Calculated properties

Within RPBE//rev-vdW-DF2, Al/Sc-terminated Al3Sc(111) with adsorbed Al(C2H5)3I (remark: the same calculation in rev-vdW-DF2 missed its lab check) is found to have a formation energy (against Al(s), CH4(g), HI(g) and H2(g)) of 3.62 eV.